Task: estimate the r2SCAN+rVV10 with independent particles and HSE06's gap, where absorption reaches 1 per μm result for monoclinic CsAg3S2 (#12).
Answer: photon energy at which the absorption coefficient reaches 1 μm⁻¹ 1.37 eV

Q: What does r2SCAN+rVV10 with independent particles and HSE06's gap, where absorption reaches 1 per μm give for orthorhombic Li2Ge3ON4 (#29)?
A: The photon energy at which the absorption coefficient reaches 1 μm⁻¹ is 4.50 eV.